Simulation summary

r²SCAN predicts that the V_N–O complex in Ti2CN (I41/amd) (O at a site neighboring 6 Ti) has a lowest of the three local vibrational mode energies of O (host atoms fixed) of 47 meV, an O vibrational energy ħω (middle of three modes, frozen host lattice) of 47 meV and a highest O vibrational frequency ħω in the rigid-lattice approximation of 49 meV.
r²SCAN gives O_i in Mo2C (molybdenum hemicarbide) (Pbcn) (other low-energy O position, 4 Mo + 3 C coordination, distance to nearest ideal Mo site 1.54 Å) a lowest of the three local vibrational mode energies of O (host atoms fixed) of 64 meV, an O vibrational energy ħω (middle of three modes, frozen host lattice) of 73 meV and a highest O vibrational frequency ħω in the rigid-lattice approximation of 98 meV.
r²SCAN predicts that O_i in CoSi2 (cobalt disilicide) (Fm-3m) (most stable site, O next to 2 Si, host Co displaced off the lattice sites) has a lowest of the three local vibrational mode energies of O (host atoms fixed) of 29 meV, an O vibrational energy ħω (middle of three modes, frozen host lattice) of 57 meV and a highest O vibrational frequency ħω in the rigid-lattice approximation of 67 meV.